SevenNet-l3i5 (machine-learned potential) run on Mg2CdZn3O6 [R3, no. 146] finished: polycrystalline transverse sound velocity = 2.768 km/s, Θ_D (elastic) = 394.2 K
GFN1-xTB (tight binding) run on GeC7 [P-43m, no. 215] finished: polycrystalline transverse sound velocity = 7.846 km/s, Θ_D (elastic) = 1340 K